methyl-functionalized amorphous SiO<sub>2</sub> (model of SiOCH) with 2.8 Si-CH<sub>3</sub>/nm² and 1.4 OH/nm², reaction RuCpEt(CO)2 → Ru(C5H5)Et(CO)* + CO (RuCpEt(CO)2 = dicarbonyl(cyclopentadienyl)(ethyl)ruthenium) at a full inhibitor layer of bis(dimethylamino)dimethylsilane (bound by SiMe2(NMe2)2 + H* → SiC4H12N* + C2H7N; 0.7 per nm²), 1.45 nm² supercell, gas pressure 10 Pa; transition-state theory on ωB97M-V//r2SCAN+rVV10 (remark: not checked against measurements; from a constrained structure, not a true saddle; one patch of a glass that a learned potential made; the slab may have a lower form; with estimated vibrations); log10[k(250 °C)/s⁻¹] for the adsorbed precursor state reacting -12.0